At the PBEsol level, monoclinic Cl2I2Li3Na (#5) shows an isotropic aggregate V_S of 1.202 km s⁻¹ and an elastic-constant Debye temperature T_D of 134.1 K.
At the PBEsol level, monoclinic BiLuO4 (#15) shows an isotropic aggregate V_S of 2.418 km s⁻¹ and an elastic-constant Debye temperature T_D of 346.5 K.
At the MACE-MPA-0 (machine-learned potential) level, Na2CdSnSeS3 (P1) shows an isotropic aggregate V_S of 1.607 km s⁻¹ and an elastic-constant Debye temperature T_D of 176.1 K.
According to HISS, cubic IrSbTi6 (#200) has an isotropic aggregate V_S of 2.795 km s⁻¹ and an elastic-constant Debye temperature T_D of 368.1 K.
At the PET-OMAD-S (machine-learned potential) level, Ta4As5P3 (P1) shows an isotropic aggregate V_S of 3.089 km s⁻¹ and an elastic-constant Debye temperature T_D of 397.3 K.
At the PBEsol level, orthorhombic BeCd2Mg2Se5 (#44) shows an isotropic aggregate V_S of 2.020 km s⁻¹ and an elastic-constant Debye temperature T_D of 231.8 K.
At the PBEsol level, tetragonal Au4Sc3Ti (#123) shows an isotropic aggregate V_S of 1.894 km s⁻¹ and an elastic-constant Debye temperature T_D of 240.6 K.
At the HSE06 level, HfTaRh2 (P-1) shows an isotropic aggregate V_S of 1.890 km s⁻¹ and an elastic-constant Debye temperature T_D of 248.7 K.